DFT results

- orthorhombic Zn₂CuGaSe₄ in Pmm2, no. 25: r2SCAN-L (remark: doubtful: it includes the strain energy of another functional's geometry) configurational energy (I4̄2m ordering taken as zero) 36.68 meV atom⁻¹
- trigonal Mn₂FePtNi₂ in P3m1, no. 156: r²SCAN theoretical VBM–CBM gap 0.00 eV
- GaAl5P4As2 in Cm: r2SCAN+rVV10 (remark: doubtful: it includes the strain energy of another functional's geometry) formation energy -0.64 eV atom⁻¹
- trigonal Cr₄Zn₂CP in P3̄m1, no. 164: GGA-PBEsol density of states within about 0.2 eV of the Fermi energy 1.001 states/eV per atom, degree of spin polarisation around EF 1.38 %, Hill shear modulus 101.2 GPa, E_Hill 255.5 GPa, elastic constant C11 299.9 GPa, elastic constant C12 81.31 GPa
- orthorhombic WTiMo₂Te₈ in Imm2, no. 44, ε_[010] = +1.2%, uniaxial: optPBE-vdW theoretical VBM–CBM gap 0.00 eV
- AgCd2AlTe4 in I-42m: MACE-MPA-0+D3(BJ) (machine-learned potential) formation energy -0.31 eV atom⁻¹
- cubic RuPdP in F4̄3m, no. 216: HSE bulk modulus K 241 GPa
- tetragonal YAgSe₂ in P4̄2₁m, no. 113: r²SCAN theoretical direct gap Eg,dir 1.351 eV